First-principles data

According to DFT-r2SCAN, an O atom (bonded to 2 In and 1 Ga; to 3 In and 1 Ga without the defect; 2.64 Å from the defect) at interstitial H (charge +1; as a hydroxyl; nearest metals In at 2.6 Å, In at 2.6 Å, In at 2.6 Å, In at 2.8 Å and In at 3.2 Å) in amorphous InGaO_x (In/Ga = 3/1) (remark: not checked against measurements; a learned potential made the glass; includes a lasting rearrangement of the glass; without the cell's charged background, about 0.2 eV higher per unit of positive charge; with the core hole its sign may differ) has an initial-state O 1s binding-energy shift (relative to its element's mean in the defect-free film) of -0.34 eV and an initial-state O 1s binding-energy shift (relative to the same atom without the defect) of -0.12 eV.
According to r²SCAN+rVV10, W(NtBu)2(NMe2)2 adsorbed on Ge(100)-(2×1), with one OH and one H on each dimer, and every OH on the same side of the row (associative (non-dissociative) adsorption at 0.39 nm⁻²) has a net Bader charge on the adsorbate of 0.04 e and a vacuum level shift on adsorption of -0.20 eV.
At the DFT-HSE06 level, N on O's site near the interface of Al2O3 on GaN(0001) (2.7 Å into the amorphous Al2O3 from interface 1, the Ga face, (0001), of GaN against Al2O3, at a site bonded to 3 Al) (remark: one site in one model) shows a net spin moment (charge state -1) of 0.00 μB, a length of the N atom's shortest bond, to Al (charge state -1) of 1.771 Å and an intrinsic atomic orbital (IAO) charge of the N atom (charge state -1) of -1.17 e.
According to BEEF-vdW + harmonic transition-state theory on rescaled rev-vdW-DF2 geometries and vibrations, F in-diffusion at the Si-terminated (101̄1) surface of hexagonal MoSi₂ (5.6 at./nm² of adsorbed F (4 per simulation cell), surface-to-subsurface migration of the weakest-bound atom between its most stable sites, final depth up to 2.15 Å, others as surface spectators) (remark: not checked against measurements; rough, as the saddle is mainly a motion of other atoms; the saddle leads to a state with another adatom moved) has a log10 of the rate constant in s⁻¹ (200 °C) of -42.5, a log10 of the rate constant in s⁻¹ (300 °C) of -32.9 and a log10 of the rate constant in s⁻¹ (400 °C) of -26.2.
According to r²SCAN with half a core hole, an O atom (neighbours Ga at 1.83 Å (which has 4 O), Zn at 1.91 Å (4 O), Zn at 1.94 Å (3 O); 3.03 Å from the defect) at an O vacancy (charge 0; the missing O was bonded to 1 Ga and 2 Zn; nearest metals Ga at 1.5 Å, Zn at 1.6 Å, Zn at 1.8 Å, Zn at 2.9 Å and Zn at 3.8 Å) in amorphous GaZnO_x (Ga/Zn = 1/1) (broadening of 1 eV, energy axis shifted so the ZnO peak matches experiment) (remark: not checked against measurements; a learned potential made the glass) has a peak cross-section of the O K-edge absorption (1st of 2 peaks) of 1.02 Mb and a peak cross-section of the O K-edge absorption (2nd of 2 peaks) of 0.87 Mb.
At the binary-encounter-Bethe (BEB) theory on G0W0 levels//ωB97X-D3(BJ) level, gaseous SnF(dmamp) (name: (1-dimethylamino-2-methyl-2-propoxo)fluorotin) (remark: this method missed its lab check) shows a peak total electron-impact ionization cross section of 26.1 Å².
According to DFT-r2SCAN, an In atom (bonded to 5 O; 3.59 Å from the defect) at interstitial H (charge -1; as a hydroxyl; nearest metals Ga at 2.3 Å, In at 2.3 Å, In at 2.6 Å, In at 2.9 Å and Ga at 2.9 Å) in amorphous multicomponent oxide with In, Ga and Zn cations in a mole ratio of 3:2:1 (remark: such values missed their lab check, which had only other elements; a learned potential made the glass; it may ionize in a larger cell; metals trap two of the electrons, and in HSE06 such forms are almost never as stable as charge +1) has a quadrupole coupling C_Q of ¹¹⁵In of 158 MHz and a field-gradient asymmetry η of 0.43.
At the DFT-HSE06 level, a F dopant on an O site next to F at an interstitial site (F_O–Fᵢ) in GaInO₄Zn [P2/m] (ordered cation arrangement, O site bonded to 2 Ga and 2 Zn at 1.99 Å on average, net magnetization 1 μB (q = +1), 0 μB (q = 0)) (remark: such barriers missed their lab check, and real ones can be far lower) shows a classical capture barrier from the configuration-coordinate curves (electron capture at charge +1) of 0.12 eV.
At the RPBE on rescaled r²SCAN geometries level, a free-standing 0.51 nm thick (100) film of ScAl [Pm-3m] (3 atomic layers, both faces Al-terminated, 300 K, current along [011]) (remark: not checked against measurements) shows a ballistic conductance per width of 5.43 G₀/nm, a ballistic conductance per cross-sectional area of 0.822 ×10¹⁵ S/m², a ratio to the bulk's ballistic conductance per area of 2.12 and a ratio to the bulk's conductivity (at the same constant relaxation time) of 2.37.
According to RPBE//rev-vdW-DF2, N–O bond cleavage in adsorbed NO on Rh(100), leaving N* and O* (remark: not checked against measurements) has a reaction energy (each species adsorbed separately) of -0.58 eV.
At the DFT-HSE06 level, an Al dopant on an Y site next to an O vacancy (Al_Y–V_O) in cubic O₃Y₂ [Ia3̄] (charge -1, spin 1/2, on the Y site with 6 O at a mean 2.28 Å, about C1 symmetry, nucleus: Y with 5 O at 2.18 to 2.34 Å, 4.12 Å from the atom with the most spin) (remark: hardly checked against measurements for such a metal; the orbital term is left out, and may be large; the isotropic part lacks core polarization) shows a principal ⁸⁹Y hyperfine value (smallest in size) of -70.4 MHz, a principal ⁸⁹Y hyperfine value (middle in size) of -71.1 MHz and a principal ⁸⁹Y hyperfine value (largest in size) of -87.2 MHz.
According to r²SCAN+rVV10, initially bare anatase TiO2(001), after adsorbing 5.5 HF per nm² (1.28 nm² cell) (remark: a rebuilt layer, which a real surface needn't reach; the starting surface has a lower form) has a mean Bader charge before the modification (surface Ti bonded to 1 F of the added atoms) of 2.29 e, a mean Bader charge after the modification (surface Ti bonded to 1 F of the added atoms) of 2.37 e, a mean length of the intact back bonds to O before the modification (surface Ti bonded to 1 F of the added atoms) of 1.944 Å and a mean length of the intact back bonds to O after the modification (surface Ti bonded to 1 F of the added atoms) of 1.933 Å.